Calculated properties

1. Si3≡C• dangling bond near the SiO2/4H-SiC polar-face interfaces, model 3, 0.7 Å into the 4H-SiC from interface 2, the C face, (000-1), of 4H-SiC against SiO2, total charge 0, reaction: C• + H2 → C-H + H: RPBE (remark: one path at one site in one model; the same calculation in HSE06 missed its lab check) E_a,rev 0.07 eV, energy change of the reaction (products minus reactants) 0.22 eV
2. Ge(001)-(2×1) with all other surface sites capped by Cl, reaction GaCl3(g) → GaCl2* + Cl* (dissociative adsorption) at the two atoms of one dimer (bare Ge and bare Ge), surface supercell of 2.56 nm²: HSE06-D3(BJ)//r²SCAN+rVV10 with a ωB97M-V cluster correction (remark: r2SCAN+rVV10 missed its lab check on barriers; a higher saddle may lie on the way; a lower path may exist; the saddle covers only a later part of the step; the saddle covers only part of the step) E_a,rev 0.10 eV
3. SiO2 on Si(001), Si dangling bond (backed by three Si, a model of the Pb1 centre) near the interface, 0.6 Å into the Si from interface 2, total charge 0, reaction: Si-H + H2S → Si-SH + H2: HSE06 (remark: one path at one site in one model; not checked against measurements) E_a,rev 1.91 eV
4. a-Si3N4 surface model with 4.3 NH2 sites and 4.3 NH sites per nm², etch step (*N)2(*NH)SiF + HF(g) + HF(g) → (*N)2SiF2 + *NH2 + HF(g) (HF breaking the Si-N back bond (to *NH), with a second HF as the proton's relay), at the silicon atom that originally has one 1.61 Å Si-F bond and 1.70, 1.78 and 1.82 Å Si-N bonds, losing the 1.70 Å bond, 1.16 nm² per cell: rev-vdW-DF2//r²SCAN+rVV10 (remark: r2SCAN+rVV10 missed its lab check on barriers; a higher saddle may lie on the way; its edge-sharing tetrahedra may be unusually reactive; one patch of a glass that a learned potential made; one site of one small amorphous model; the path runs on past a lower adduct; the saddle covers only a later part of the step; the saddle covers only part of the step; the surface is metastable, as it has a lower form) energy barrier for the reverse reaction, starting from an intermediate 0.36 eV
5. Si0.5Ge0.5(100)-(2×1):Cl (one Cl per dimer atom), etch step (*Si)SiCl3 → *SiCl + SiCl2(g) (SiCl2 leaving; once the site has reacted with 2 HCl), Si with initial-state bonds to Cl at 2.04, 2.04 and 2.04 Å and to Si at 2.38 Å, 2.04 Å and 2.38 Å bonds cleaving, in a 1.22 nm² cell: HSE06-D3(BJ)//r²SCAN+rVV10 (remark: r2SCAN+rVV10 missed its lab check on barriers; includes the strain of a crowded layer; may include the relief of strain in an etched pit; one random arrangement of the alloy) activation energy of the reverse reaction starting from the adsorbed products 0.44 eV
6. α-cristobalite SiO2(101) surface with 4.9 single silanol groups/nm², reaction O-H* + ZrCp(NMe2)3 → O-Zr(NMe2)3* + CpH (first ligand exchange), simulation cell of area 1.63 nm²: r²SCAN+rVV10 (remark: this method missed its lab check on barriers; a barrierless path may exist; a higher saddle may lie on the way; other bonds change too) reverse barrier height measured from the adsorbed product state 1.22 eV